We ran r2SCAN on Ba2 Cl7 Ho1 (P21/c) and found that its bulk modulus B0 is 34 GPa.
We ran r2SCAN on Cd5 S4 Te1 (I-4m2) and found that its r2SCAN electronic dielectric constant is 6.03.
When Nb2 Te6 Zr1 (C2/m) is calculated with r2SCAN+D4, the shear elastic modulus is 22 GPa and the Young's modulus is 53 GPa.
We ran G0W0 with spin-orbit coupling on Be2 Mg1 Te3 (Cc) and found that its computed band gap is 3.11 eV.